Simulation summary

ordered Sn₀.₅Ge₀.₅Se in P2₁/m, monoclinic, atomically thin sheet, 1-layer slab; DFT (LDA); IP: 5.03 eV
NbWS₃Se in P3m1, trigonal; optB88-vdW (remark: doubtful); electronic DOS in a window of about ±0.4 eV centered on the Fermi energy: 0.390 states/eV per atom
galena (lead(II) sulfide) in Fm3̄m, cubic, (110) slab, film thickness 6.4 Å; rSCAN; calculated E_gap: 0.00 eV [measured: bulk PbS (Fm-3m): band gap = 0.41 eV (bulk)]
ordered Ta₀.₅Nb₀.₅B in Amm2, orthorhombic; AM05; electronic DOS in a window of about ±0.2 eV centered on the Fermi energy: 0.225 states/eV per atom
(112̄0)-oriented GaAlNP surface in P3m1, trigonal, film thickness 7.0 Å; HSEsol; IP: 5.70 eV
HfSi3O8 in P2, neutral Si vacancy (site 1 of 3), 24-atom cell; vdW-DF-cx; calculated largest eigenvalue gap in the neighborhood of the Fermi level: 4.909 eV; calculated gap between the highest occupied and lowest unoccupied levels: 0.000 eV
Rb₂HfI₃Cl₃ in Fmm2, orthorhombic; DFT-PBE (remark: doubtful: the cell and its end members may not have kept one structure); energy relative to the composition-weighted average of Rb₂HfCl₆ and Rb₂HfI₆ in their Fm3̄m forms: 8.809 meV per atom
Ni in Fm-3m, (001) surface, 15.6 Å film; EAM (force field); surface energy per unit area: 1.57 J m⁻² [measured: Ni (Fm-3m): mean surface energy = 1.73 J/m²]